Simulation summary

PBEsol predicts that CuAu₃ (Pm-3m, no. 221) (geometry optimized at the r²SCAN level) has a product of bulk resistivity and electron mean free path, ρ₀λ, for constant mean free path of 10.7 ×10⁻¹⁶ Ω m².
LAK gives WRh₃ (P6₃/mmc, no. 194) (remark: not checked against measurements) a ρ₀λ product along a (constant mean free path approximation) of 12.2 ×10⁻¹⁶ Ω m², a resistivity–mean free path product for transport along c, constant-λ approximation of 8.30 ×10⁻¹⁶ Ω m² and a ρλ averaged over directions at constant λ of 10.5 ×10⁻¹⁶ Ω m².
r2SCAN + spin-orbit coupling predicts that La₃Ni₂B₂N₃ (I4/mmm, no. 139) (geometry optimized at the r²SCAN level) has a ρ₀λ product along a (constant mean free path approximation) of 11.5 ×10⁻¹⁶ Ω m², a resistivity–mean free path product for transport along c, constant-λ approximation of 37.1 ×10⁻¹⁶ Ω m² and a resistivity scaling figure of merit ρλ (constant-λ approximation, from orientation-averaged σ) of 14.9 ×10⁻¹⁶ Ω m².
PBEsol predicts that ScPdZn (Cmcm, no. 63) (r2SCAN cell and atomic positions, with b > c > a) has a ρ₀λ product along a (constant mean free path approximation) of 10.3 ×10⁻¹⁶ Ω m², a ρλ along the b axis at constant λ of 13.7 ×10⁻¹⁶ Ω m², a resistivity–mean free path product for transport along c, constant-λ approximation of 13.9 ×10⁻¹⁶ Ω m² and a resistivity scaling figure of merit ρλ (constant-λ approximation, from orientation-averaged σ) of 12.4 ×10⁻¹⁶ Ω m².